{"formula": "gaseous FeCpCl(CO)2", "case": "name: dicarbonylchloro(cyclopentadienyl)iron", "xc": "ωB97M-V//ωB97X-D3(BJ)", "Fe 3d share of the orbital emptied by vertical ionization [%]": 74, "Cl 3p share of the orbital emptied by vertical ionization [%]": 13, "C 2p share of the orbital emptied by vertical ionization [%]": 9, "root-mean-square radius of the orbital emptied by vertical ionization [Å]": 1.4}
{"formula": "gaseous FeS", "case": "name: iron monosulfide", "xc": "ωB97M-V//ωB97X-D3(BJ)", "Fe 3d share of the orbital emptied by vertical ionization [%]": 100, "root-mean-square radius of the orbital emptied by vertical ionization [Å]": 0.8}
{"formula": "gaseous Fe(CO)2", "case": "name: dicarbonyliron", "xc": "ωB97M-V//ωB97X-D3(BJ)", "Fe 3d share of the orbital emptied by vertical ionization [%]": 59, "Fe 4s share of the orbital emptied by vertical ionization [%]": 40, "root-mean-square radius of the orbital emptied by vertical ionization [Å]": 1.4}
{"formula": "gaseous Fe(CO)(NO)", "case": "name: carbonyl(nitrosyl)iron", "xc": "ωB97M-V//ωB97X-D3(BJ)", "remark": "spin-contaminated", "Fe 3d share of the orbital emptied by vertical ionization [%]": 70, "O 2p share of the orbital emptied by vertical ionization [%]": 11, "N 2p share of the orbital emptied by vertical ionization [%]": 10, "C 2p share of the orbital emptied by vertical ionization [%]": 8, "root-mean-square radius of the orbital emptied by vertical ionization [Å]": 1.4}
{"formula": "gaseous FeCl2(CO)2", "case": "name: dicarbonyldichloroiron", "xc": "ωB97M-V//ωB97X-D3(BJ)", "Fe 3d share of the orbital emptied by vertical ionization [%]": 89, "C 2p share of the orbital emptied by vertical ionization [%]": 5, "root-mean-square radius of the orbital emptied by vertical ionization [Å]": 1.1}
{"formula": "gaseous Fe(allyl)2", "case": "name: bis(allyl)iron", "xc": "ωB97M-V//ωB97X-D3(BJ)", "Fe 3d share of the orbital emptied by vertical ionization [%]": 82, "C 2p share of the orbital emptied by vertical ionization [%]": 14, "root-mean-square radius of the orbital emptied by vertical ionization [Å]": 1.2}
{"formula": "gaseous Fe(CO)3(PH3)", "case": "name: tricarbonyl(phosphine)iron", "xc": "ωB97M-V//ωB97X-D3(BJ)", "remark": "a ground state's spin is unsure", "Fe 3d share of the orbital emptied by vertical ionization [%]": 62, "C 2p share of the orbital emptied by vertical ionization [%]": 18, "O 2p share of the orbital emptied by vertical ionization [%]": 14, "root-mean-square radius of the orbital emptied by vertical ionization [Å]": 1.6}